Q: What does LAK on r2SCAN geometries give for an O atom (bonded to 2 In and 1 Ga at 1.90 to 2.18 Å) in amorphous InGaZnO4 of low density (5.53 g/cm³) (defect-free, quenched sample 6) (remark: such values missed their lab check; a learned potential made the glass)?
A: The quadrupole coupling C_Q of ¹⁷O is 5.19 MHz.